Computed values

formula & symmetry & system & functional & result \\
\hline
Mg2Ni8PdPr & R-3m, No. 166 & (0001)-oriented surface & r²SCAN & DFT-r2SCAN H2O adsorption energy -0.91 eV; DFT-r2SCAN NH3 adsorption energy -1.06 eV; r2SCAN adsorption energy difference (H2O minus NH3) 0.153 eV \\
B19 WIr & Pmma & - & r²SCAN & DFT-r2SCAN H2O adsorption energy -0.47 eV; DFT-r2SCAN NH3 adsorption energy -0.92 eV; r2SCAN adsorption energy difference (H2O minus NH3) 0.448 eV \\
Ir7La & Fm-3m, No. 225 & (110)-oriented surface & r²SCAN & DFT-r2SCAN H2O adsorption energy -1.02 eV; DFT-r2SCAN NH3 adsorption energy -1.03 eV; r2SCAN adsorption energy difference (H2O minus NH3) 0.012 eV \\
Ir3Ni13 & Amm2, No. 38 & (111)-oriented surface & r²SCAN & DFT-r2SCAN H2O adsorption energy -0.57 eV; DFT-r2SCAN NH3 adsorption energy -0.97 eV; r2SCAN adsorption energy difference (H2O minus NH3) 0.404 eV \\
NiTi2 & Fd-3m, No. 227 & (110)-oriented surface & r²SCAN & DFT-r2SCAN H2O adsorption energy -1.17 eV; DFT-r2SCAN NH3 adsorption energy -1.35 eV; r2SCAN adsorption energy difference (H2O minus NH3) 0.179 eV \\
Ni7PdSi8 & P-1, No. 2 & (-111)-oriented surface & r²SCAN & DFT-r2SCAN H2O adsorption energy -0.56 eV; DFT-r2SCAN NH3 adsorption energy -1.08 eV; r2SCAN adsorption energy difference (H2O minus NH3) 0.518 eV \\
Cr2Co21B6 & Fm-3m & (111) surface & r²SCAN & DFT-r2SCAN H2O adsorption energy -0.69 eV; DFT-r2SCAN NH3 adsorption energy -1.07 eV; r2SCAN adsorption energy difference (H2O minus NH3) 0.386 eV \\
C15 HfW2 & Fd-3m & (111) surface, slab: large & r²SCAN & DFT-r2SCAN H2O adsorption energy -1.15 eV; DFT-r2SCAN NH3 adsorption energy -1.36 eV; r2SCAN adsorption energy difference (H2O minus NH3) 0.208 eV \\
CoScSn & Pnma, No. 62 & (101)-oriented surface & r²SCAN & DFT-r2SCAN H2O adsorption energy -0.98 eV; DFT-r2SCAN NH3 adsorption energy -1.16 eV; r2SCAN adsorption energy difference (H2O minus NH3) 0.176 eV \\
CuGe3La2Ni4 & P4mm, No. 99 & (112)-oriented surface, slab: large & r²SCAN & DFT-r2SCAN H2O adsorption energy -0.92 eV; DFT-r2SCAN NH3 adsorption energy -1.00 eV; r2SCAN adsorption energy difference (H2O minus NH3) 0.080 eV \\
Er2GeRh3 & R-3m, No. 166 & (01-12)-oriented surface & r²SCAN & DFT-r2SCAN H2O adsorption energy -1.21 eV; DFT-r2SCAN NH3 adsorption energy -1.25 eV; r2SCAN adsorption energy difference (H2O minus NH3) 0.038 eV \\
rhombohedral LaNiO3 & - & (10-14)-oriented surface & r²SCAN & DFT-r2SCAN H2O adsorption energy -0.89 eV; DFT-r2SCAN NH3 adsorption energy -1.12 eV; r2SCAN adsorption energy difference (H2O minus NH3) 0.23 eV \\
Ge2Ni2Y & I4/mmm, No. 139 & (103)-oriented surface & r²SCAN & DFT-r2SCAN H2O adsorption energy -0.82 eV; DFT-r2SCAN NH3 adsorption energy -1.03 eV; r2SCAN adsorption energy difference (H2O minus NH3) 0.203 eV \\
alpha-molybdenum disilicide & I4/mmm, No. 139 & (101)-oriented surface, slab: large & r²SCAN & DFT-r2SCAN H2O adsorption energy -0.29 eV \\
Nb3W & Fm-3m, No. 225 & (110)-oriented surface & r²SCAN & DFT-r2SCAN H2O adsorption energy -0.69 eV; DFT-r2SCAN NH3 adsorption energy -0.90 eV; r2SCAN adsorption energy difference (H2O minus NH3) 0.211 eV \\
LiCuIrO4 & Imma & (101) surface & r²SCAN & DFT-r2SCAN H2O adsorption energy -1.32 eV; DFT-r2SCAN NH3 adsorption energy -1.67 eV; r2SCAN adsorption energy difference (H2O minus NH3) 0.344 eV \\